{"formula": "In₄N₂PSb", "sg": "P3m1, No. 156", "case": "-3% biaxial strain in the (0001) plane", "xc": "r2SCAN+D3(BJ)-ATM", "calculated band gap [eV]": 0.0}
{"formula": "Li₉BiSb₂", "sg": "Immm, No. 71", "xc": "r2SCAN", "hole mass (harmonic mean over directions) [m_e]": 0.274}
{"formula": "Cs₂AsOF₅", "sg": "I4mm, No. 107", "xc": "MACE-MPA-0 (machine-learned potential)", "shear modulus (Hill average) [GPa]": 4.01, "Young's modulus (Hill average) [GPa]": 11.05, "elastic constant C11 [GPa]": 17.69, "elastic constant C12 [GPa]": 12.15, "elastic constant C13 [GPa]": 12.63, "elastic constant C33 [GPa]": 31.29}
{"formula": "In₆PSb₅", "sg": "C222, No. 21", "xc": "PET-MAD-S 1.6 (machine-learned potential)", "shear modulus (Hill average) [GPa]": 21.55, "Young's modulus (Hill average) [GPa]": 55.89, "highest zone-centre vibration of the computed cell [cm⁻¹]": 279.4, "Poisson's ratio (Hill average)": 0.297, "Vickers hardness (empirical estimate) [GPa]": 3.254, "longitudinal speed of sound in a polycrystal [km/s]": 3.671}
{"formula": "AgCu2VSe4", "sg": "P-42m", "xc": "BLYP", "hole mass (harmonic mean over directions) [m_e]": 0.814}
{"formula": "MgTiF₆", "sg": "Fm3̄m, No. 225", "xc": "PBEsol", "remark": "without LO-TO splitting", "highest zone-center phonon frequency [cm⁻¹]": 671}
{"formula": "Cs₃La₃Te₂S₄", "sg": "P1, No. 1", "xc": "r2SCAN", "remark": "doubtful", "mean electron effective mass [electron masses]": 0.75}
{"formula": "HfRhNiZn", "sg": "I4̄m2, No. 119", "xc": "HSE06", "volume [Å³ per atom]": 15}
{"formula": "Pt6SiGe3", "sg": "C2/m", "case": "+1.6% uniaxial strain along [100], other dimensions held", "xc": "PET-OMAD-S (machine-learned potential)", "energy relative to the unstrained cell [meV/atom]": 3.137, "uniaxial stress, positive in tension [GPa]": 3.993}
{"formula": "Pb₄SbSe₂Br", "sg": "I4/mmm, No. 139", "xc": "PBEsol", "elastic constant C44 [GPa]": 9.78, "highest zone-centre vibration of the computed cell [cm⁻¹]": 134.9, "Poisson's ratio (Hill average)": 0.306, "longitudinal speed of sound in a polycrystal [km/s]": 2.969, "transverse speed of sound in a polycrystal [km/s]": 1.570, "elastic Debye temperature [K]": 167.6}
{"formula": "TiTa4", "sg": "R-3m", "xc": "HSE06", "remark": "doubtful: it includes the strain energy of another functional's geometry", "formation energy [eV per atom]": 0.1}
{"formula": "MgOCl", "sg": "C2/m, No. 12", "xc": "r2SCAN+D3(BJ)", "remark": "doubtful", "mean electron effective mass [electron masses]": 0.77}